We ran r²SCAN on CNb2P MAX phase and found that its energy below which phonons contribute half of the electrical resistivity at 77 K is 20 meV.

We ran PBEsol + SOC on TaW3 (P4/mmm) and found that its energy below which phonons contribute half of the electrical resistivity at 77 K is 19 meV.

When tungsten diphosphide (Cmc21) is calculated with r²SCAN, the energy below which phonons contribute half of the electrical resistivity at 77 K is 19 meV.

We ran r²SCAN on sudburyite (palladium antimonide) and found that its energy below which phonons contribute half of the electrical resistivity at 77 K is 7.4 meV.

When C15 Au2Bi is calculated with r²SCAN, the energy below which phonons contribute half of the electrical resistivity at 77 K is 3.5 meV.

When Ag2GaInSr (Imm2) is calculated with r²SCAN, the energy below which phonons contribute half of the electrical resistivity at 77 K is 6.8 meV.

When Pt7Cu (Fm-3m) is calculated with r²SCAN, the energy below which phonons contribute half of the electrical resistivity at 77 K is 11 meV.

When Al2Ge2La (P-3m1) is calculated with r²SCAN, the energy below which phonons contribute half of the electrical resistivity at 77 K is 11 meV.

We ran r²SCAN on BMg2Pt5 (I4mm) and found that its energy below which phonons contribute half of the electrical resistivity at 77 K is 9.2 meV.

We ran PBEsol + SOC on S6SnTa3 (P63/mcm) and found that its energy below which phonons contribute half of the electrical resistivity at 77 K is 15 meV.

We ran r²SCAN on As4Sc5Se (Immm) and found that its energy below which phonons contribute half of the electrical resistivity at 77 K is 22 meV.

We ran PBEsol + SOC on ZrW2 (Fd-3m) and found that its energy below which phonons contribute half of the electrical resistivity at 77 K is 17 meV.